First-principles data

Q: What does HSE06 give for N on C's site in C in Fd-3m (charge 0, spin 1/2, about C3v symmetry, nucleus: C with 4 C at 1.53 to 1.54 Å, 3.73 Å from the atom with the most spin, mean of 3 alike)?
A: The principal ¹³C hyperfine coupling constant of smallest magnitude is 10.6 MHz, the A(¹³C) principal value (second largest in magnitude) is 10.8 MHz, the ¹³C hyperfine principal value Azz (largest in magnitude) is 14.0 MHz and the core contribution to A_iso(¹³C) is -0.68 MHz.

Task: estimate the HSE06 result for Zn in an interstitial position in 2H-MoTe₂ in P6₃/mmc (μi = μi(pure element) for every species) (remark: a lower state may be missing; not checked against measurements).
Answer: defect formation energy at mid-gap 1.48 eV, thermodynamically stable charge state at EF = E_VBM + Eg/2 1 e, energy of formation for net charge +2 with the electron chemical potential at the VBM 0.42 eV, energy of formation for net charge +1 with the electron chemical potential at the VBM 0.87 eV and energy of formation for net charge 0 with the electron chemical potential at the VBM 1.58 eV